compound; space group; system; functional; remark; formation energy [eV]
LuCuO2; P63/mmc; neutral Cu-on-Lu antisite, 32-atom cell, from the pure elements; HSE06 hybrid DFT; -; 9.5
Ti7Nb3Ga3Sb3 (titanium niobium gallium antimonide); P-62m; neutral Va_Ti (8-fold site), 32-atom cell, from the pure elements; r2SCAN+SOC; doubtful: it includes the strain energy of another functional's geometry; 1.7
ordered Cd0.5Zn0.5O; I-42d; neutral Va_Cd, 32-atom cell, from the pure elements; PBEsol+D3(BJ); doubtful: it includes the strain energy of another functional's geometry; 5.2
CoPdGe4 (cobalt palladium germanide); R-3m; neutral H_i, 24-atom cell, from the pure elements; r2SCAN meta-GGA; -; 0.9